Formula; System; Method; Wiberg bond order from Ca to the ligand's phosphoryl O; Lowest Wiberg bond order from Ca to water; Highest Wiberg bond order from Ca to water
[Ca(C2H4O7P2)(H2O)5]²⁻ in aqueous solution; "pentagonal bipyramidal, singlet, ligand bound by 2 phosphoryl O, protonated at alcohol O; ligand, in any protonation state: 1-hydroxyethane-1,1-diphosphonate"; ωB97M-V/SMD//B3LYP-D4 with no outer waters; 0.06; 0.04; 0.07